Computed values

r²SCAN and HSE06 run on Ca2N2S (C2/c) finished: low-frequency dielectric constant = 14
r²SCAN+rVV10 run on AgInSiSe4 (I-4) finished: silver phonon band centre = 77 cm⁻¹, indium phonon band centre = 123 cm⁻¹, silicon phonon band centre = 361 cm⁻¹, selenium phonon band centre = 148 cm⁻¹
r²SCAN+rVV10 run on Ba3Al2S6 (C2/c) finished: barium phonon band centre = 83 cm⁻¹, aluminum phonon band centre = 336 cm⁻¹, sulfur phonon band centre = 222 cm⁻¹
DFT-r2SCAN run on CdSbS2Cl (Pnma) finished: frequency of the strongest IR mode = 100 cm⁻¹, intensity of the strongest infrared line = 1014 km/mol, IR intensity summed over all modes = 2229 km/mol, highest infrared-active longitudinal optical mode frequency = 340 cm⁻¹